Relaxed structures from a DFT study of the gas-phase protolysis MoH2(EtCp)2 + HCl → MoH2(EtCp)Cl + EtCpH; EtCpH: 1-ethylcyclopentadiene

They can include metastable forms and fragments. Learned potentials proposed many of the starting structures.

A free molecule (7 C, 1 Cl, 11 H and 1 Mo atoms, singlet), relaxed in ωB97X-D3(BJ):
20
pbc="F F F"
Mo 0.208 1.683 -0.652
C -1.137 -2.137 -0.766
H -1.133 -3.135 -1.229
H -1.451 -1.402 -1.522
H -1.894 -2.149 0.035
C 0.247 -1.791 -0.223
H 0.537 -2.517 0.557
H 1.001 -1.875 -1.021
C 0.352 -0.418 0.385
C -0.679 0.316 1.01
H -1.722 0.014 1.074
C -0.143 1.54 1.517
H -0.705 2.301 2.056
C 1.264 1.557 1.224
H 1.98 2.323 1.522
C 1.553 0.356 0.487
H 2.525 0.05 0.101
Cl 0.433 3.329 -2.171
H -1.443 1.555 -0.689
H 0.21 0.398 -1.693

The reactants' complex (14 C, 1 Cl, 21 H and 1 Mo atoms, singlet), relaxed in ωB97X-D3(BJ):
37
pbc="F F F"
Mo -0.056 0.552 -0.495
C 1.501 0.28 3.195
H 0.614 0.439 3.829
H 1.325 -0.62 2.585
H 2.353 0.087 3.865
C 1.777 1.487 2.304
H 2.713 1.34 1.743
H 1.929 2.383 2.933
C 0.679 1.81 1.324
C -0.711 1.551 1.487
H -1.159 1 2.311
C -1.43 2.119 0.394
H -2.511 2.119 0.272
C -0.462 2.741 -0.457
H -0.682 3.302 -1.363
C 0.841 2.538 0.106
H 1.786 2.919 -0.278
C -0.039 -3.452 -0.289
H -0.489 -4.405 0.029
H 0.149 -2.84 0.607
H 0.932 -3.684 -0.753
C -0.966 -2.719 -1.255
H -1.956 -2.576 -0.798
H -1.13 -3.341 -2.154
C -0.455 -1.384 -1.731
C 0.908 -1.013 -1.908
H 1.767 -1.621 -1.634
C 0.969 0.283 -2.493
H 1.875 0.815 -2.774
C -0.383 0.717 -2.69
H -0.69 1.649 -3.158
C -1.265 -0.304 -2.206
H -2.353 -0.306 -2.254
H -0.689 -0.631 0.518
H 1.248 -0.177 0.243
Cl -3.607 -0.652 0.607
H -2.336 -0.406 0.338
